Simulation summary

Crystal & System & Method & Remark & log10 of the relative uptake rate on Ru(0001) versus HfO2 at 150 °C & log10 of the relative uptake rate on Ru(0001) versus HfO2 at 250 °C & log10 of the relative uptake rate on Ru(0001) versus HfO2 at 350 °C \\
\hline
bare Ru(0001) versus amorphous HfO2 with 6.7 OH per nm² & initial uptake of HfCl4 after the inhibitor thiophene (100 Pa; a layer with a one-molecule gap in each cell wherever it stays), precursor at 10 Pa & transition-state theory on r2SCAN+rVV10 (no better than guessing on published processes) & this method missed its lab check on sticking probabilities; first steps on ideal surfaces, not a film's selectivity; one patch of a glass that a learned potential made; this approach missed its lab check on selectivity; uptake on HfO2 may be too high; uptake on Ru(0001) may be too high & 0.0 & 0.0 & 0.0 \\